dissociative electron capture by gaseous WCl<sub>5</sub>(AsH<sub>3</sub>) to give WCl<sub>4</sub>(AsH<sub>3</sub>)⁻ and atomic chlorine
functional: r²SCAN-D4//ωB97X-D3(BJ)
remark: not checked against measurements
reaction threshold energy from thermochemistry at 0 K: 0.83 eV

monoclinic HfO<sub>2</sub> (P21/c) with uncompensated O vacancies on 1.56% of O sites, pseudomorphic to the polar phase's (111) plane biaxially strained by 0%, adopting its own minimum-energy orientation, Hf<sub>32</sub>O<sub>63</sub> cell
functional: r²SCAN+rVV10
remark: not checked against measurements; the monoclinic phase is strongly distorted
orientationally averaged static dielectric constant, clamped cell: 23.7
clamped static ε<sub>⊥</sub>, with the long axis at approx. 55° and the twofold axis at approx. 55° to the film normal and the normal within its acute angle: 19.7
mean high-frequency relative permittivity: 4.70
minimum principal value of the static relative permittivity tensor at fixed strain: 15.0
intermediate principal component of the static permittivity tensor (clamped): 21.8
maximum principal value of the clamped static dielectric tensor (constant strain): 34.3

RhCl(PF3)(a) → Rh(PF3)(a) + Cl(a) on the Rh(111) facet
functional: rev-vdW-DF2
remark: this method puts whole depositions too far uphill
reaction energy for separately adsorbed reactants and products: 0.29 eV

ilmenite polymorph of KNbO<sub>3</sub>, space group R-3, zero stress
functional: r²SCAN+rVV10
remark: not checked against measurements; the ilmenite-type cell's phonons weren't tested
average distance from K to its bonded neighbors: 2.705 Å
effective number of neighbours coordinating potassium: 6.3
average distance from Nb to its bonded neighbors: 1.975 Å
effective number of neighbours coordinating niobium: 5.5

clean W(110), reaction TaCl5 → TaCl5* (between the inhibitors) at a full inhibitor layer of (dimethylamino)trimethylsilane (bound by SiMe3(NMe2) → SiC5H14N* + ½ H2; 2.0 per nm²), 1.48 nm² of surface per supercell
functional: r²SCAN+rVV10
remark: not checked against measurements; the inhibitors move aside, over an unknown barrier; the top may be a constrained point on the way into the layer
TS energy relative to separated reactants: -0.59 eV
transition-state energy relative to the adsorbed state: 0.33 eV

amorphous InGaZnO_x (In/Ga/Zn molar ratio 2/3/1), 12 Zn atoms, defect-free quenched configuration #2
functional: r²SCAN
remark: such values missed their lab check; a learned potential made the glass
mean absolute ⁶⁷Zn NQCC (C_Q) over all Zn nuclei: 21.7 MHz
site-averaged magnitude of the ⁶⁷Zn NMR quadrupolar coupling C_Q (9 sites with 4 O in the first coordination shell): 20.3 MHz
site-averaged magnitude of the ⁶⁷Zn NMR quadrupolar coupling C_Q (3 sites with 5 O in the first coordination shell): 25.8 MHz

α-cristobalite SiO<sub>2</sub>(101) with 4.9 Q3 silanols (single Si-OH) per nm², reaction O-H* + SiMe3(NMe2) + MeNH2 → O-SiMe3* + HNMe2 + MeNH2 (first ligand exchange), slab model with a 1.63 nm² lateral cell
functional: RPBE//r²SCAN+rVV10
remark: r2SCAN+rVV10 missed its lab check on barriers; a higher saddle may lie on the way; a lower path may exist
forward reaction barrier from the adsorbed state: 1.26 eV
transition state energy with respect to the isolated reactants: 1.02 eV
backward barrier from the adsorbed products: 1.40 eV

free pair of neutral copper and niobium atoms, lowest-lying electronic state obtained
functional: scalar-relativistic r²SCAN
energy of the highest occupied orbital at an internuclear distance of 0.7 Å: -4.30 eV
energy of the highest occupied orbital at an internuclear distance of 0.8 Å: -4.31 eV
energy of the highest occupied orbital at an internuclear distance of 0.9 Å: -4.33 eV
energy of the highest occupied orbital at an internuclear distance of 1 Å: -4.32 eV
energy of the highest occupied orbital at an internuclear distance of 1.1 Å: -4.28 eV
energy of the highest occupied orbital at an internuclear distance of 1.2 Å: -4.20 eV